First-principles data

Within HSE, C on Si's site with added H near the interface of HfO2/SiO2 on Si0.75Ge0.25(001) strained to Si (3.1 Å into the Si0.75Ge0.25 from interface 1, the upper (001) face of Si0.75Ge0.25 against SiO2) (remark: one site in one model; not checked against measurements) is found to have a binding energy (positive if bound) relative to interstitial H 6.6 Å into the Si0.75Ge0.25 (Fermi level at the VBM of Si0.75Ge0.25) of 0.90 eV, a binding energy (positive if bound) relative to interstitial H 6.6 Å into the Si0.75Ge0.25 (Fermi level at mid-gap of Si0.75Ge0.25) of 1.36 eV and a binding energy (positive if bound) relative to interstitial H 6.6 Å into the Si0.75Ge0.25 (Fermi level at the CBM of Si0.75Ge0.25) of 1.21 eV.